DFT results

[r2SCAN with spin–orbit coupling] silicon diarsenide (C2/m): E_g (r2SCAN+SOC) = 0.64 eV
[r2SCAN+rVV10] CsRbTl2Br4 (P2/m): mean Bader charge on cesium atoms = 0.82 e, mean Bader charge on rubidium atoms = 0.84 e, mean Bader charge on thallium atoms = 0.68 e, mean Bader charge on bromine atoms = -0.75 e
[r2SCAN+U] double perovskite Ba2CoWO6: rigidity modulus = 67.7 GPa, modulus of elasticity in tension = 175 GPa, Poisson's ratio ν = 0.29, crystallographic density D_x = 7.59 g/cm³, incompressibility K = 141 GPa, universal elastic anisotropy (A_U) = 0.57
[r2SCAN] Sc3Pd4Ag (R-3m): interband imaginary permittivity ε″ at 0.5 eV = 99, interband imaginary permittivity ε″ at 0.75 eV = 32, interband imaginary permittivity ε″ at 1 eV = 16, interband imaginary permittivity ε″ at 1.25 eV = 11, interband imaginary permittivity ε″ at 1.5 eV = 9.0, interband imaginary permittivity ε″ at 2 eV = 6.9
[r2SCAN+rVV10] Np2SnCl8 (C2/m): mean Bader basin volume V_Bader of Np = 20.4 Å^3, mean Bader basin volume V_Bader of Sn = 22.2 Å^3, mean Bader basin volume V_Bader of Cl = 28.6 Å^3
[r2SCAN] Ta2IrAu (P4/mmm): CIE L* = 78, CIE 1976 a* coordinate = 1, CIELAB b* (+ yellow, − blue) = 1, CIE 1976 a,b chroma = 1
[r2SCAN] MgCu2-type HoAl2: electric field gradient V_zz at Ho = 0.00 ×10²¹ V/m², electric field gradient V_zz at Al = 1.11 ×10²¹ V/m², EFG asymmetry parameter η at the Al site = 0.00, magnitude of the Al quadrupole coupling constant = 3.94 MHz, highest Al NQR frequency = 1.18 MHz
[r2SCAN shifted to the HSE06 gap] Ca2PbUO6 (R3): direct-transition absorption onset at α = 1 × 10⁴ cm⁻¹ = 3.15 eV, theoretical absorption onset relative to the band gap = 0.02 eV, direct-transition absorption onset at α = 10 × 10⁴ cm⁻¹ = 3.87 eV, direct-transition absorption coefficient α(589 nm) = 0.00 per μm, theoretical maximum power conversion efficiency of a 0.5 μm thick solar cell from direct absorption = 1.8 %
[r2SCAN+rVV10] Ca4S3Cl2 (C2/m): VB1–VB2 splitting = 0.00 eV
[r2SCAN] Sc2Pt2In (Immm): mean Bader basin volume V_Bader of Sc = 11.3 Å^3, mean Bader basin volume V_Bader of Pt = 26.6 Å^3, mean Bader basin volume V_Bader of In = 20.9 Å^3
[r2SCAN+rVV10] C26H34Br2N2 (P-1): linear pressure coefficient of E_g = -57.9 meV/GPa, theoretical band-gap deformation potential dE_g/d ln V = 0.60 eV, theoretical change in the smallest direct energy gap per unit volumetric strain = 0.45 eV, incompressibility K = 10.3 GPa
[r2SCAN] BaIn2 (Imma) (remark: metallic, and in good metals electrons carry most of the heat): electronic contribution to the thermal conductivity at 300 K (Wiedemann–Franz law) = 16 W/(m K), bulk modulus divided by modulus of rigidity = 1.39, longitudinal speed of sound = 3.30 km/s, speed of sound (transverse waves) = 2.00 km/s, average speed of sound = 2.21 km/s, θ_Debye = 206 K, minimum lattice contribution to the thermal conductivity = 0.40 W/(m K)
[r2SCAN] FePt5Ag2 (I4/mmm): mean Bader basin volume V_Bader of Fe = 9.4 Å^3, mean Bader basin volume V_Bader of Pt = 16.9 Å^3, mean Bader basin volume V_Bader of Ag = 14.8 Å^3
[r2SCAN] CaZn2 (P6/mmm): electric field gradient V_zz at Ca = -0.93 ×10²¹ V/m², EFG asymmetry parameter η at the Ca site = 0.00, magnitude of the Ca quadrupole coupling constant = 0.922 MHz, highest Ca NQR frequency = 0.198 MHz, electric field gradient V_zz at Zn = 7.61 ×10²¹ V/m², EFG asymmetry parameter η at the Zn site = 0.00
[HSE06] NiPS (Pmn21): theoretical band gap = 0.00 eV
[r2SCAN+rVV10] Y6GaTe3Se2 (C2/m): stiffness coefficient c44 = 58.4 GPa, stiffness coefficient c55 = 58.3 GPa, stiffness coefficient c66 = 43.2 GPa, stiffness coefficient c15 = -21.8 GPa, stiffness coefficient c25 = 21.7 GPa, stiffness coefficient c35 = 0.1 GPa